DFT results

We ran rev-vdW-DF2 on the loss of one H atom from adsorbed CH2CCH2 to the Mo(321) surface, leaving CH2CCH* and H* (remark: not checked against measurements) and found that its reaction energy with each species adsorbed separately is -0.77 eV.
When the reaction Hf(NMe2)4 → C8H23HfN4* + H* (by C-H scission; Hf(NMe2)4 = tetrakis(dimethylamido)hafnium) at a full inhibitor layer of bis(dimethylamino)dimethylsilane (bound by SiMe2(NMe2)2 → SiC6H17N2* + ½ H2; 1.9 per nm²), less one molecule per cell, on bare Ru(0001) (1.57 nm² cell) is calculated with optB88-vdW//r2SCAN+rVV10 (remark: not checked against measurements), the reaction energy to the adsorbed products, relative to the separated reactants is -1.47 eV.
We ran ωB97M-V//r2SCAN+rVV10 on the reaction O-H* + Ru(EtCp)2 → O-Ru(EtCp)* + EtCpH (Ru(EtCp)2 = bis(ethylcyclopentadienyl)ruthenium) at a full inhibitor layer of CF3COOH (bound by CF3COOH + OH* → C2O2F3* + H2O; 3.4 per nm²) on a-SiO2 with an OH site density of 4.1 sites/nm² (1.45 nm² periodic slab model) (remark: not checked against measurements; one patch of a glass that a learned potential made; the separated products may be too high; the slab has a lower form) and found that its ΔE_rxn (separated reactants → separated products) is 2.33 eV.
We ran optB88-vdW//rev-vdW-DF2 on the reaction MoO(OH)Cl* → Mo(OH)Cl* + O* on Mo/N-terminated β-Mo2N(001) (remark: this method puts whole depositions too far uphill) and found that its reaction energy with each species adsorbed separately is 0.61 eV.